r2SCAN predicts that orthorhombic BaPd2In3 [Cmcm] has an EPC constant λ of 0.51, a proportion of the total e-ph coupling strength λ carried by the three lowest-lying branches of 22 %, a superconducting T_c of 0.74 K, a superconducting critical temperature T_c (anisotropic calculation) of 0.84 K, a Tc (McMillan) of 0.85 K and a superconducting transition temperature from the Allen–Dynes formula of 0.87 K.

r2SCAN+rVV10 and r2SCAN gives hexagonal La3AuSiSe7 [P6_3] a Fröhlich polaron constant α of conduction electrons of 1.34, an electron-polaron binding energy E_b of 32 meV, an e⁻ polaron eff. mass of 1.0 m_e, an α_h of 1.56, a hole polaron binding energy of 37 meV and a m* (hole polaron) of 1.3 m_e.

r2SCAN+U predicts that rhombohedral BaNi(SeO4)2 [R-3] has a shortest Se–O bond length of 1.65 Å, a shortest Ni–O bond length of 2.07 Å and a shortest Ba–O bond length of 2.92 Å.

r2SCAN gives hexagonal LiErGe [P-62m] an average frequency weighted by the Li partial VDOS of 365 cm⁻¹, an average frequency weighted by the Er partial VDOS of 97 cm⁻¹ and an average frequency weighted by the Ge partial VDOS of 150 cm⁻¹.

r2SCAN gives monoclinic Ga3SiCN3 [Pm] a formation energy relative to the convex hull of 52 meV/atom, a cohesion energy of 4.99 eV/atom and a ρ of 5.48 g/cm³.

r2SCAN gives tetragonal CaMgSe2 [P4/mmm] a phonon cutoff frequency of 292 cm⁻¹, a highest Γ-point LO phonon wavenumber of 292 cm⁻¹, an average phonon frequency of 148 cm⁻¹, a Θ_D from the first moment of the phonon DOS of 285 K, a maximum phonon gap width Δω_max of 0 cm⁻¹ and a ZPVE of 27.6 meV/atom.

r2SCAN with spin–orbit coupling predicts that electrons in Ba2MgB2S6 [C2/m] has a 900 K Seebeck coefficient when doped to 1e+18 carriers per cubic centimeter of -659 μV/K, a 900 K Seebeck coefficient when doped to 1e+19 carriers per cubic centimeter of -461 μV/K, a 900 K Seebeck coefficient when doped to 1e+20 carriers per cubic centimeter of -265 μV/K and a 900 K Seebeck coefficient when doped to 1e+21 carriers per cubic centimeter of -88 μV/K.

r2SCAN predicts that SrBi2SnO6 [R3] has a frequency ω of the strongest infrared-active mode of 270 cm⁻¹, an I_IR of the strongest band of 2103 km/mol, a total IR intensity of 9518 km/mol and a highest polar LO phonon frequency of 594 cm⁻¹.